Formula & Space group & Method & E_form [eV/atom] \\
\hline
BiMoO3 & R3c & r2SCAN+rVV10 & -1.52 \\
rhombohedral Y2MgCo5Ni4 & R3m, #160 & PBEsol & -0.22 \\
triclinic CsBaSi2NH6F22 & P1, #1 & r2SCAN & -2.33 \\
tetragonal Mo3Bi & I4/mmm, #139 & r2SCAN+rVV10 & 0.04 \\
monoclinic Cu2Ni2Fe5O12 & C2/m, #12 & r2SCAN & -1.38 \\
triclinic Cu3O4 & P-1, #2 & r2SCAN & -0.60 \\
trigonal TlNiInI6 & P312, #149 & r2SCAN+U+rVV10 & -0.48 \\
orthorhombic barium titanium sulfide & Pnma, #62 & r2SCAN+rVV10 & -1.94 \\
tetragonal CuCrF8 & I4/m, #87 & r2SCAN+U+rVV10 & -2.02 \\
orthorhombic CoGe7 & Pmn2_1, #31 & r2SCAN & 0.02 \\
monoclinic ZrTiWS7 & Pm, #6 & r2SCAN+rVV10 & -1.24 \\
cubic TaMn7Ni8Sb8 & F-43m, #216 & r2SCAN & -0.38 \\